First-principles data

When Sn diffusion along the coincidence interface of Cu(111) with Ta-terminated trigonal Ta2N(0001) (13:9 surface unit cells, twist angle 13.9°, in-plane strain in Ta2N of -1.2% and -1.2%) is calculated with PBEsol (remark: the same calculation in r2SCAN missed its lab check; an idealized interface), the diffusion barrier of the Sn_CuV_Cu pair along [-101] is 1.36 eV and the diffusion barrier of the Sn_CuV_Cu pair along [1-21] is 1.36 eV.